Simulation summary

crystal	symmetry	case	method	remark	result
PtHfSe4	C2/m	+2% equibiaxial strain in (100), other strain components zero	vdW-DF-C09	-	E_strain 7.436 meV atom⁻¹; avg. in-plane stress (+ = tension) 2.555 GPa
BiSbSeTe2	-	two-dimensional crystal, in-plane uniaxial ε = +3.2%, ⊥ shortest lattice translation, other dimensions kept constant	MACE-MPA-0 (machine-learned potential)	-	E_strain 5.157 meV atom⁻¹; σ2D (uniaxial, tensile positive) 1.582 N/m
Zn2CdMg3O6	P3m1	under uniaxial strain of +0.5% in the [11-20] direction	SevenNet-l3i5 (machine-learned potential)	-	E_strain 0.101 meV atom⁻¹; uniaxial stress σ (positive in tension) 0.504 GPa
SiO2	P6_222	biaxially strained by +2% in the (11-20) plane	PBE	-	E_strain 6.950 meV atom⁻¹; avg. in-plane stress (+ = tension) 4.047 GPa
ZnMgSi2N4	P2_1	+1.5% equibiaxial strain in (001), other strain components zero	PET-OMAD-S (machine-learned potential)	-	E_strain 6.149 meV atom⁻¹; avg. in-plane stress (+ = tension) 6.096 GPa
Cu2GaAlO4	Pnnm	-1.5% biaxial strain in the (001) plane	PBEsol	-	E_strain 6.987 meV atom⁻¹; avg. in-plane stress (+ = tension) -6.979 GPa
Al4PAs3	Pmm2	+3% equibiaxial strain in (001), other strain components zero	PBEsol	-	E_strain 19.71 meV atom⁻¹; avg. in-plane stress (+ = tension) 4.498 GPa
AgTe3	Im-3m	+0.75% uniaxial strain along [111]	MACE-MPA-0 (machine-learned potential)	-	E_strain 0.161 meV atom⁻¹; uniaxial stress σ (positive in tension) 0.238 GPa
GeSi2N4	Cc	-2% biaxial strain in the (001) plane	GFN1-xTB (tight binding)	-	E_strain 9.750 meV atom⁻¹; avg. in-plane stress (+ = tension) -7.338 GPa
MgCu2-type Pd2Ba	-	biaxially strained by +0.8% in the (001) plane	r²SCAN	-	E_strain 0.608 meV atom⁻¹; avg. in-plane stress (+ = tension) 0.625 GPa
FeMo2	Fmmm	under uniaxial strain of +2% in the [001] direction	EAM (force field)	-	E_strain 4.511 meV atom⁻¹; uniaxial stress σ (positive in tension) 5.035 GPa
GeSi3O8	Immm	[010], [100] shear strain component = +6.75%	r²SCAN	-	E_strain 28.44 meV atom⁻¹; stress in shear 16.54 GPa
InGaTe2	I222	+2% biaxial strain in the (100) plane	PET-OMat-S (machine-learned potential)	-	E_strain 2.663 meV atom⁻¹; avg. in-plane stress (+ = tension) 0.656 GPa
SnHfSeS3	-	two-dimensional crystal, +2% uniaxial strain along the shortest lattice vector, other dimensions fixed	PBEsol	-	E_strain 3.013 meV atom⁻¹; σ2D (uniaxial, tensile positive) 1.142 N/m
Ni8GeSi7	Pm	+4.5% strain along the [100] axis, no transverse cell relaxation	PBE	doubtful	E_strain 18.59 meV atom⁻¹
MoSTe	Cm	+4.5% strain along the [001] axis, no transverse cell relaxation	PBE+D3(BJ)	-	E_strain 18.22 meV atom⁻¹; uniaxial stress σ (positive in tension) 6.031 GPa